Calculated properties

Task: estimate the ωB97X-D3(BJ) result for gaseous ZrBr⁻ (triplet, anion of: zirconium monobromide).
Answer: Zr–Br interatomic distance 2.605 Å